First-principles data

Si on In's site next to Zn on Ga's site in CuAu-I ordered InGaAs2 (P-4m2) (an ordered alloy) was studied in HSE06, where its binding energy (positive if they attract) (Si_In(+1) + Zn_Ga(-1) → Si_In–Zn_Ga(0)) equals 0.29 eV.
The N–H complex (N_O–H_i) in cassiterite (SnO2) was studied in HSE06 (remark: N_O–H_i(+5) may not be converged; the host may rearrange around N_O–H_i(+5)), where its net spin moment (charge +5) equals 1 μB.
Within HSE06, Pd2P2O7 (0 0 1) (No. 15) (terminated by a half layer of Pd, with 2 O beneath, from the bulk band edges) is found to have an ionization energy of 8.24 eV.
The H interstitial in Nb2Sr4O9 (No. 176) (under the most favorable growth conditions for the defect) was studied in r²SCAN with HSE06 band edges, where its formation energy with Fermi level in mid gap equals 0.48 eV.
F migration by the interstitial mechanism in LiTaO3 (R3c) (rhombohedral, charge -1) was studied in r2SCAN, where its migration barrier (in all three dimensions) equals 0.58 eV.
Ti vacancy in Bi2Ti2O7 (C2/m) (in the growth that favours it most) was studied in r²SCAN with HSE06 band edges (remark: further charges may be stable), where its formation energy with Fermi level in mid gap equals 2.21 eV.
Within r2SCAN, IrPrP (1 1 2) (No. 109) (Ir-terminated, with Pr beneath and, on the other side, P-terminated, with Pr beneath) is found to have a mean surface energy of 1.15 J/m² and a mean tensile surface stress averaged over directions of 0.8 N/m.
Within HSE06, the C–Ti complex (C_Si–Ti_Si) in β-Si3N4 is found to have a transition level above valence band (-2/-3) of 4.92 eV and a transition level below conduction band (-2/-3) of 0.86 eV.
ThCr2Si2-type Ru2BaAs2 (1 0 1) (No. 139) (As-terminated, with Ru beneath) was studied in r2SCAN, where its surface energy equals 1.32 J/m2.
Within r²SCAN with HSE06 band edges, a vacant O site in WSrO4 (No. 125) is found to have a unpaired electrons (charge +2) of 0.00, a unpaired electrons (charge +1) of 1, a unpaired electrons (charge 0) of 0.00 and a unpaired electrons (charge -1) of 1.
Fe2Ba3Ge4O14 (1 0 0) (No. 5) (terminated by a half layer of BaFe2, with 2 O beneath) was studied in r²SCAN+U, where its surface energy equals 1.28 J/m2.
Within HSE06, a vacant O site in Al2ZnO4 spinel (remark: further charges may be stable) is found to have a transition level above valence band (+2/+1) of 2.90 eV, a transition level below conduction band (+2/+1) of 3.09 eV, a transition level above valence band (+1/0) of 3.12 eV and a transition level below conduction band (+1/0) of 2.87 eV.